First-principles data

formula; case; theory; remark; ΔH_diss(298 K) of the bond [kJ mol⁻¹]
gas-phase reaction Pt(EtCp)Me3 → Pt(EtCp)Me2 + Me; -; ωB97M(2)//PBE0-D3(BJ); not checked against measurements; 230.4
the gas-phase reaction La(triaz)3 → La(triaz)2 + triaz; triaz: 1,3-diisopropyltriazenido; ωB97M(2)//PBE0-D3(BJ); "not checked against measurements; the functionals disagree widely"; 455.9
the gas-phase reaction BBr3(OH2) → BBr3 + H2O; -; r2SCAN-D4//PBE0-D3(BJ); this method missed its lab check; 27.5
the gas-phase reaction Ir(triaz)3 → Ir(triaz)2 + triaz; triaz: 1,3-diisopropyltriazenido; r2SCAN-D4//PBE0-D3(BJ); not checked against measurements; 268.2